Computed values

Q: What does r2SCAN meta-GGA give for Gd2ReO5 in No. 85?
A: The me* (DOS) is 1.2 m0, the conduction-band effective DOS at room temperature is 3.2e+19 per cm³, the energy offset of the next same-spin conduction band is 0.21 eV, the hole effective mass mh* is 2.7 m0, the density of states effective mass of holes is 4.5 m0 and the effective DOS Nv (T = 300 K) is 2.4e+20 per cm³.

Task: estimate the HSE06 hybrid DFT result for Na2Pb2US6 in C2/m.
Answer: theoretical smallest direct band-gap energy Eg,dir 1.89 eV, theoretical band-gap energy (incl. SOC) 1.64 eV and theoretical lowest direct energy gap with spin–orbit effects 1.64 eV

Q: What does r²SCAN+rVV10 give for Rb2KPbBr6 in No. 14?
A: The n(Rb 4p) per atom summed over filled states is 6.0, the centroid of the occupied Rb 4p PDOS (E_VBM = 0) is -9.59 eV, the n(K 3p) per atom summed over filled states is 6.0, the centroid of the occupied K 3p PDOS (E_VBM = 0) is -12.38 eV, the n(Pb 6s) per atom summed over filled states is 1.7 and the centroid of the occupied Pb 6s PDOS (E_VBM = 0) is -7.00 eV.

Q: What does r²SCAN+U give for Tl2NiPu3O12 in No. 2?
A: The net magnetization is 0.33 μ_B/atom.

Q: What does r²SCAN+rVV10 give for AuVO4 in Cc?
A: The elastic stiffness constant C46 is 1.1 GPa.

Task: estimate the r²SCAN+rVV10 result for Tl3Hg2PaSe6 in C2/m.
Answer: energy above the ground-state hull 2 meV atom⁻¹, energy of cohesion 3.34 eV per atom, calculated density 8.23 g/cm³ and DFT+SOC formation energy -0.681 eV per atom

Task: estimate the r2SCAN meta-GGA result for Sc2HfZr in No. 160.
Answer: ε2 at 0.5 eV excluding the intraband (Drude) term 80, ε2 at 0.75 eV excluding the intraband (Drude) term 51, ε2 at 1 eV excluding the intraband (Drude) term 34, ε2 at 1.25 eV excluding the intraband (Drude) term 33, ε2 at 1.5 eV excluding the intraband (Drude) term 26 and ε2 at 2 eV excluding the intraband (Drude) term 17

Q: What does r²SCAN+rVV10 give for Cs3SbSe3 in No. 198?
A: The bulk modulus is 13 GPa.